[PET-OMAD-S (machine-learned potential)] CsTlNb2O7 (P4/mmm), at 8 GPa: V/N = 14.1 Å³/atom
[RPBE] PtPdNi2Si4 (Pm, #6), -3.6% biaxial strain in (010), no Poisson relaxation: density of states within about 0.2 eV of the Fermi energy = 0.308 states/eV per atom, E(ε) − E(0) = 41.16 meV/atom, avg. in-plane stress (+ = tension) = -14.11 GPa
[RPBE] VF2 (P42/mnm): lowest zone-center optical phonon frequency (negative if imaginary) = 71.71 cm^-1
[SevenNet-0+D3(BJ) (machine-learned potential)] ZrSSe (P3m1): shear modulus (VRH average) = 22.18 GPa, isotropic Young's modulus in the Voigt–Reuss–Hill (VRH) scheme = 56.41 GPa, C11 = 107.4 GPa, C12 = 34.71 GPa, C13 = 16.19 GPa, C33 = 51.93 GPa